Computed values

Within r2SCAN, filled skutterudite YRu4P12 is found to have a volume of 15 Å³ per atom.
Vanadium at the Pd position in TiPd2 (#139) (1/18 substitution) was studied in r2SCAN, where its lattice constant a equals 3.236 Å, its lattice constant c equals 8.755 Å, its mean distance from the doped site to its 14 nearest neighbours equals 2.885 Å and its change in volume per atom equals 0.369 %.
Within vdW-DF2, W at the Mo position in A15 Mo3Si (1/24 substitution) is found to have a density of states within about 0.4 eV of the Fermi level of 0.495 states/eV per atom.
ordered Sr2Al0.5Ga2.5 (#38) was studied in SG4 (remark: doubtful: the cell and its end members may not have kept one structure), where its energy of mixing from Sr2Ga3 and Sr2Al3 in the Cmcm structure equals -3.906 meV/atom.
A neutral Al-on-As antisite (site 1 of 5) in Ga3Al3NAs5 (Pm) (24-atom cell) was studied in HSE06, where its density of states within about 0.4 eV of the Fermi level equals 0.142 states/eV per atom.
Within HSE06, a NbMo(100) slab (#129) (4.5 Å thick layer) is found to have a calculated band gap of 0.0 eV.
an AuCu2(001) slab (#141) (17.2 Å thick layer) was studied in EAM (force field), where its surface energy equals 1.3 J/m².
Within HSE06, a V8Mo4Cr(001) slab (#12) (9.1 Å thick layer) is found to have a calculated band gap of 0.0 eV.
Within r2SCAN, ZnCrNiO4 (#74) is found to have a lattice constant a of 5.789 Å, a lattice constant b of 5.835 Å and a lattice constant c of 8.336 Å.
FeCo2Ni2 (#107) was studied in EAM (force field), where its shear modulus (Hill average) equals 63.44 GPa, its Young's modulus (Hill average) equals 168.6 GPa, its elastic constant C11 equals 281.5 GPa, its elastic constant C12 equals 65.87 GPa, its elastic constant C13 equals 146.2 GPa and its elastic constant C33 equals 197.1 GPa.
Within r2SCAN+rVV10, Ti4CoCu3 (I4mm) is found to have a density of states within about 0.4 eV of the Fermi level of 0.884 states/eV per atom.
Within LDA, an isolated sheet of ordered GaSe0.75S0.25 (#8) (1-layer) is found to have an electron effective mass of 0.18 electron masses.